First-principles data

According to r2SCAN on HSE06 geometries, silicon on the carbon site in zinc-blende SiC (3C polytype, charge +1, spin 1/2, about Cs symmetry, nucleus: Si with 4 Si at 2.16 to 2.24 Å, part of the defect and with the most spin) (remark: the isotropic part lacks core polarization) has an isotropic ²⁹Si hyperfine coupling a of -24.2 MHz and an axial ²⁹Si hyperfine coupling b (A∥ = a + 2b) of -36.8 MHz.

According to r2SCAN on HSE06 geometries, the manganese-gallium pair (Mn_i–Ga_Si) in Si (charge +1, spin 5/2, about C3v symmetry, nucleus: Si with 4 Si at 2.34 to 2.42 Å and 1 Mn at 2.52 Å, 2.52 Å from the atom with the most spin, mean of 3 alike) (remark: the isotropic part lacks core polarization) has an isotropic ²⁹Si hyperfine coupling a of 2.65 MHz and an axial ²⁹Si hyperfine coupling b (A∥ = a + 2b) of 1.00 MHz.

At the r2SCAN on HSE06 geometries level, Re on Si's site in zinc-blende SiGe [F-43m] (an ordered alloy, charge +1, spin 1, about Td symmetry, nucleus: Si with 4 Ge at 2.40 to 2.41 Å, 3.96 Å from the atom with the most spin, mean of 12 alike) (remark: the isotropic part lacks core polarization) shows an isotropic ²⁹Si hyperfine coupling a of -15.2 MHz and an axial ²⁹Si hyperfine coupling b (A∥ = a + 2b) of -1.65 MHz.

At the PBEsol on HSE06 geometries level, osmium at the silicon position in beta-Si3N4 (charge +2, spin 1, about Cs symmetry, nucleus: Si with 4 N at 1.70 to 1.79 Å, 3.17 Å from the atom with the most spin) (remark: the ground state is unsure; the isotropic part lacks core polarization) shows an isotropic ²⁹Si hyperfine coupling a of -3.76 MHz and an axial ²⁹Si hyperfine coupling b (A∥ = a + 2b) of -0.88 MHz.

At the HSE06 level, Os on Si's site in α-quartz SiO2 [P3221] (charge -1, spin 3/2, about C2 symmetry, nucleus: Si with 4 O at 1.60 to 1.63 Å, 3.01 Å from the atom with the most spin, mean of 2 alike) (remark: the isotropic part lacks core polarization) shows an isotropic ²⁹Si hyperfine coupling a of -3.42 MHz and an axial ²⁹Si hyperfine coupling b (A∥ = a + 2b) of -0.77 MHz.